Computed values

[r2SCAN+rVV10] amorphous Ge3Sb2Te5 (remark: a learned potential made the glass): mass density (ρ) = 5.731 g/cm³, Young's modulus E = 27.5 GPa, mean number of nearest neighbours = 2.91, avg. bond length = 2.786 angstrom, ΔE_form = 0.0485 eV per atom
[a learned potential] amorphous Si-Ta-O (cation ratio Si:Ta = 64:36): mass density (ρ) = 3.914 g/cm³, atom density = 63.52 atoms/nm³, average coordination number of the cations = 4.434
[r2SCAN+rVV10] amorphous Sn-In-W-O (cation ratio Sn:In:W = 51:30:19) (remark: a learned potential made the glass): mass density (ρ) = 6.787 g/cm³, Young's modulus E = 108 GPa, average coordination number of the cations = 5.79, avg. bond length = 2.063 angstrom, ΔE_form = -1.87 eV per atom
[r2SCAN+rVV10] amorphous Sn-In-Ga-Zn-O (cation ratio Sn:In:Ga:Zn = 57:20:14:9) (remark: a learned potential made the glass): mass density (ρ) = 6.544 g/cm³, Young's modulus E = 127 GPa, average coordination number of the cations = 5.66, avg. bond length = 2.066 angstrom, ΔE_form = -1.79 eV per atom
[r²SCAN] amorphous iron-cobalt-hafnium-nickel (55 at.% Fe, 23 at.% Co, 11 at.% Hf and 11 at.% Ni) (remark: a learned potential made the glass): mass density (ρ) = 9.262 g/cm³, mean number of nearest neighbours = 12.6, avg. bond length = 2.620 angstrom, ΔE_form = 0.00549 eV per atom
[r2SCAN+rVV10] amorphous Sn51Zn35In14 oxide (remark: a learned potential made the glass): mass density (ρ) = 6.384 g/cm³, Young's modulus E = 119 GPa, average coordination number of the cations = 5.36, avg. bond length = 2.062 angstrom, ΔE_form = -1.71 eV per atom
[r2SCAN+rVV10] amorphous Si-B-Al-P-O (cation ratio Si:B:Al:P = 64:24:7:5) (remark: a learned potential made the glass): mass density (ρ) = 2.161 g/cm³, Young's modulus E = 50.7 GPa, average coordination number of the cations = 3.76, avg. bond length = 1.574 angstrom, ΔE_form = -2.84 eV per atom
[r2SCAN+rVV10] amorphous Hf-Pb-Ge-Zr-O (cation ratio Hf:Pb:Ge:Zr = 53:19:17:11) (remark: a learned potential made the glass): mass density (ρ) = 7.925 g/cm³, Young's modulus E = 101 GPa, average coordination number of the cations = 5.96, avg. bond length = 2.148 angstrom, ΔE_form = -3.03 eV per atom